Calculations on the gas-phase dissociative electron attachment e⁻ + YCl3(NCMe) → YCl3⁻ + MeCN (NCMe: acetonitrile) with CCSD(T)//ωB97X-D3(BJ) (remark: not checked against measurements) yield a 0 K thermochemical limit for the reaction of -0.18 eV.